Calculated properties

compound & theory & remark & doublet-minus-quartet energy [kJ mol⁻¹] \\
\hline
gaseous Rh(CH3O)3F3 & PW6B95-D3(BJ)//ωB97X-D3(BJ) & the doublet is spin-contaminated, so the true gap may be twice this & 8.6 \\
gaseous Ru(OOH)F4 & ωB97M-V//ωB97X-D3(BJ) & - & 0.8 \\